First-principles data

Compound	Space group	Case	Functional	Result
SnHfSiGeO7	P1	-3.6% uniaxial strain along [001], other dimensions held	PET-OMAD-S (machine-learned potential)	strain energy per atom 7.695 meV/atom; σ (uniaxial, tension positive) -5.246 GPa
K2CaCdSb2	P-4m2	-	HSE06	lowest optical phonon frequency at Γ (imaginary shown as negative) 72.39 cm^-1